Calculated properties

At the r2SCAN+rVV10 level, SO2 adsorbate on non-crystalline SiO2 with an areal density of 4.1 OH groups per nm² (non-dissociative adsorption, θ = 0.69 nm⁻²) (remark: one small patch, and a learned potential made the glass; the surface is metastable, as it has a lower form; at best metastable, as a reacted form is lower in r2SCAN+rVV10) shows an E_def,surf of 0.08 eV, an adsorbate strain energy (distortion/interaction analysis) of 0.01 eV, an interaction term of the adsorption energy, with adsorbate and surface in their deformed geometries of -0.69 eV, a nonlocal correlation contribution to the adsorption energy (dispersion) of -0.19 eV, a change in vibrational zero-point energy (ZPE) due to adsorption of 0.03 eV and an ω_max of the adsorbate (harmonic) of 1337 cm^-1.